* rhombohedral LaAlO3 (space group R-3c), Hf on Al's site next to a vacancy of O: HSE06 hybrid DFT E_bind (energy cost of separating the pair) for n-type limit, E_F = E_c 0.79 eV, E_bind (energy cost of separating the pair) for neutral pair from neutral constituents 0.51 eV
* monoclinic HfO2 (space group P21/c), W on Hf's site next to interstitial O: HSE06 hybrid DFT E_bind (energy cost of separating the pair) for Fermi level at the host's own trapped hole's level -0.86 eV
* germanium, divacancy (V2): r2SCAN meta-GGA E_bind (energy cost of separating the pair) for (V_Ge-V_Ge)′′′ formed from V_Ge′′ + V_Ge′ 1.17 eV, E_bind (energy cost of separating the pair) for (V_Ge-V_Ge)′′′′ formed from V_Ge′′ + V_Ge′′ 0.93 eV
* alpha-quartz silicon(IV) oxide (space group No. 154), complex of Al replacing Si and C replacing O: r2SCAN meta-GGA E_bind (energy cost of separating the pair) for (Al_Si-C_O)• formed from Al_Si′ + C_O•• 2.90 eV
* monoclinic zirconium(IV) oxide (space group No. 14), complex of Cl replacing O and Sr replacing Zr: HSE06 hybrid DFT E_bind (energy cost of separating the pair) for E_F = E_v + E_g/2 1.04 eV, E_bind (energy cost of separating the pair) for n-type limit, E_F = E_c 0.71 eV
* α-quartz germanium(IV) oxide (space group No. 152), complex of P replacing Ge and Y replacing Ge: HSE06 hybrid DFT (remark: the host may rearrange around P_Ge–Y_Ge(+2); Y_Ge can rearrange into a lower defect; the host may rearrange around Y_Ge(+2); a lower state of Y_Ge(+2) may be missing) E_bind (energy cost of separating the pair) for Fermi level at the host's own trapped hole's level -0.20 eV
* zircon (ZrSiO₄), complex of F replacing O and F replacing O: HSE06 hybrid DFT (remark: the host may rearrange around F_O(-1)) E_bind (energy cost of separating the pair) for (F_O-F_O)′′ formed from F_O′ + F_O′ -0.47 eV
* alpha-aluminum(III) oxide (space group No. 167), complex of Cl replacing O and La replacing Al: PBE0 E_bind (energy cost of separating the pair) for (Cl_O-La_Al)•• formed from Cl_O• + La_Al• 0.48 eV, E_bind (energy cost of separating the pair) for (Cl_O-La_Al)• formed from Cl_O• + La_Al× 0.68 eV
* C (space group Fd-3m), P on C's site next to P on C's site: HSE06 hybrid DFT E_bind (energy cost of separating the pair) for p-type limit, E_F = E_v -2.71 eV, E_bind (energy cost of separating the pair) for E_F = E_v + E_g/2 -2.71 eV
* beta-Ga2O3 (space group C2/m), Hf on Ga's site next to a vacancy of O: r2SCAN meta-GGA E_bind (energy cost of separating the pair) for (Hf_Ga-V_O)• formed from Hf_Ga• + V_O× -0.55 eV